## orthorhombic RbLiAmO3 in Cmcm
r²SCAN results
cell volume per atom: 16.0 Å^3/atom

## Tl4InBr7 in C2/m
r2SCAN+rVV10 results
cell volume per atom: 34.2 Å^3/atom

## monoclinic ScMoO2 in C2/c
r2SCAN+U results
cell volume per atom: 14.0 Å^3/atom

## monoclinic AgNpI6 in C2/m
r2SCAN+rVV10 results
cell volume per atom: 39.4 Å^3/atom

## rhombohedral NaCrSeS in R3m
r²SCAN results
cell volume per atom: 19.2 Å^3/atom

## orthorhombic CsTl2NbSe4 in I222
r2SCAN+rVV10 results
cell volume per atom: 34.9 Å^3/atom

## YAlSe3 in Ama2
r2SCAN+rVV10 results
cell volume per atom: 28.8 Å^3/atom

## hexagonal SrNi3In2 in P6/mmm
r²SCAN results
cell volume per atom: 18.4 Å^3/atom